Simulation summary

crystal	system	method	remark	infrared intensity (per cell, field normal to the surface) [km/mol]
α-cristobalite SiO2(101) with 4.9 single silanols per nm²	band of the bend of OH bonded to Si (one mode per cell) at the reacting site after the step O-H* + GaMe3 → O-GaMe2* + CH4, 1.6 nm² cell	DFT (PBEsol)	not checked against measurements; the product may have lower forms	38
hydrogen-terminated silicon (111) with one hydrogen atom on every surface atom	band of the rock of CH3 bonded to Si (mixed with the antisymmetric Si-C stretch of CH3 bonded to Si; the 3rd highest in wavenumber of 3 such; 3 modes per cell) at the reacting site after the step Si-H* + SiMe3(NMe2) → Si-SiMe3* + HNMe2, 1.2 nm² supercell	r2SCAN+rVV10	not checked against measurements; this method's intensities are noisy on Si and Ge, and weak ones by twofold or more; the product may have lower forms	0.2
β-Si₃N₄(0001) surface terminated with 6.0 NH₂ and 6.0 NH per nm²	band of the rock of NH2 bonded to Si (2 modes per cell) at the reacting site before the step N-H* + SiMe2(NMe2)2 → N-SiMe(NMe2)2* + CH4, 1.5 nm² supercell	DFT (PBEsol)	not checked against measurements; less sure, as it couples to atoms that were held	3.1